Calculated properties

With optB88-vdW, we obtain for D024 TiPt₃ an electronic density of states near the Fermi level (within about 0.4 eV) of 0.569 states/eV per atom.